First-principles data

When HfV2WO10 (P4) (at 10 GPa) is calculated with HSE, the calculated smallest direct gap is 2.533 eV and the optical transition energy (median) is 7.812 eV. When Pb$_{6}$SSe$_{4}$Te (No. 156) is calculated with GGA-PBEsol, the calculated smallest direct gap is 0.269 eV. We ran HSE12 on TiLa$_{2}$N$_{2}$Se$_{2}$ (No. 139) and found that its calculated smallest direct gap is 1.240 eV. We ran HSE on La$_{2}$CaO$_{4}$ (No. 227) and found that its calculated smallest direct gap is 5.379 eV. We ran PBEsol+D3 on C$_{6}$H$_{4}$S$_{4}$ (No. 2) (P = 1.5 GPa) and found that its calculated smallest direct gap is 1.598 eV. When β-iron disilicide (-3% (010) biaxial strain) is calculated with DSH, the calculated smallest direct gap is 1.605 eV. In the lab, unstrained FeSi2 (β, Cmce) shows a smallest direct gap of 0.89 eV (85 K, optical measurements). We ran HSE on BiSn$_{2}$SbS$_{5}$ (No. 36) and found that its calculated smallest direct gap is 1.024 eV. When scandium oxide chloride (No. 59) is calculated with HSE06+D3(BJ), the calculated smallest direct gap is 5.997 eV and the harmonic mean of the directional hole effective masses is 0.887 m₀. We ran HSE on AlBiBr$_{6}$ (No. 148) and found that its calculated smallest direct gap is 3.453 eV and its optical transition energy (median) is 5.761 eV. When Al$_{2}$InNAsP (No. 6) is calculated with HSE, the calculated smallest direct gap is 0.323 eV. When Mg$_{3}$BeS$_{2}$Se$_{2}$ (No. 160) is calculated with TPSSh, the calculated smallest direct gap is 3.649 eV. When AgNCO (No. 160) (with the lattice vectors of NaNCO) is calculated with r²SCAN, the calculated smallest direct gap is 2.114 eV. We ran HSE on Zn$_{2}$Cd$_{3}$Se$_{3}$Te$_{2}$ (No. 8) (-2.25% strain applied along the [100] axis) and found that its calculated smallest direct gap is 1.394 eV. When In$_{4}$CdP$_{4}$S (No. 160) (+1% (0001) biaxial strain) is calculated with r²SCAN, the calculated smallest direct gap is 0.878 eV. When C$_{10}$H$_{8}$Br$_{2}$Fe (No. 4) is calculated with HSE06+D3(BJ), the calculated smallest direct gap is 4.870 eV. We ran WC on Al$_{7}$Sb$_{5}$As$_{2}$ (No. 160) (+2% (0001) biaxial strain) and found that its calculated smallest direct gap is 0.431 eV.